Computed values

With r²SCAN+rVV10, we obtain for BrCaCl2Tl (Cmcm) a Cl 3p-band center vs. VBM (occupied states) of -1.73 eV.

With DFT-r2SCAN, we obtain for BaPdPt2 (R-3m) a L* (CIELAB colour) of 80, a CIELAB a* (+ red, − green) of 0.00, a CIE b* of 5 and a C* value in CIELAB color space of 5.